Ta4GaAlC2 (P-6m2), (11-20) surface, 7.7 Å film
functional: DFT-HSE06
electron work function: 3.83 eV

Ga2Gd(11-20) (P6/mmm, #191), 8.4 Å thick
functional: HSE12s
electron work function: 4.31 eV

Ga2InZnBa(100) (Imm2, #44), 11.3 Å thick
functional: r2SCAN+SOC
electron work function: 3.48 eV

Mn3Ge (P63/mmc), (10-11) surface, 15.0 Å film
functional: DFT-r2SCAN
remark: doubtful
electron work function: 3.96 eV

FeRu2Ta(110) (Fm-3m, #225), 4.3 Å thick
functional: DFT-PBEsol
electron work function: 4.63 eV

ZnCaBa(100) (I4mm, #107), 13.5 Å thick
functional: DFT-HSE06
electron work function: 2.70 eV

ZrPt4Pd (Cmcm), (010) surface, 11.9 Å film
functional: TASK
electron work function: 4.37 eV

Ga2CuPdBa(110) (P4/nmm, #129), 4.4 Å thick
functional: DFT-PBEsol
electron work function: 2.95 eV

Mo5Ta2(0001) (R-3m, #166), 12.8 Å thick
functional: DFT-r2SCAN
electron work function: 3.87 eV

GaIn2Mg5(100) (I4/mmm, #139), 6.7 Å thick
functional: optB88-vdW
electron work function: 3.53 eV

Al3ZnBa, (100)-oriented film, about 13 Å thick, with gallium in place of the outermost zinc
functional: DFT-PBEsol
electron work function: 3.49 eV

In5Ir2(001) (C2/c, #15), 7.6 Å thick
functional: DFT-r2SCAN
electron work function: 4.22 eV

Bi2Ba2O2Te3(010) (C2/m, #12), 6.5 Å thick
functional: r2SCAN+D3(BJ)
remark: doubtful
electron work function: 4.07 eV

NiFe4Mn(010) (Amm2, #38), 7.1 Å thick
functional: DFT-r2SCAN
remark: doubtful
electron work function: 3.82 eV

Ni2Pt5Co2Fe(110) (P4/mmm, #123), 7.6 Å thick
functional: BEEF-vdW
electron work function: 5.32 eV

PdIrHf2, (001)-oriented film, approximately 9 Å thick, indexed in the unit cell of the ordered structure
functional: DFT-HSE06
electron work function: 4.12 eV

GeGaSbSe, aluminum on the germanium site in a sheet, substituted fraction x = 1/9
functional: DFT-r2SCAN
remark: doubtful
electron work function: 5.20 eV

VInSe2(11-20) (P-6m2, #187), 9.8 Å thick
functional: DFT-PBEsol
electron work function: 4.50 eV

Sc4Ir3Ag (R-3m), (11-20) surface, 6.8 Å film
functional: DFT-r2SCAN
electron work function: 3.92 eV

SnInZn2Ba(100) (P4/nmm, #129), 4.6 Å thick
functional: vdW-DF-C09
electron work function: 3.03 eV

In2La6Sb, (10-10)-oriented film, approximately 8 Å thick, indexed in the unit cell of the ordered structure
functional: DFT-r2SCAN
electron work function: 3.09 eV

Ir3V2Mg(101) (P4/mmm, #123), 8.2 Å thick
functional: r2SCAN+SOC
electron work function: 4.33 eV

PbYbLi, (11-20)-oriented film, about 10 Å thick, with silver in place of the outermost lithium
functional: DFT-PBEsol
electron work function: 3.89 eV

Sn2Al2GaRhSc3(010) (Amm2, #38), 17.9 Å thick
functional: rev-vdW-DF2
electron work function: 3.85 eV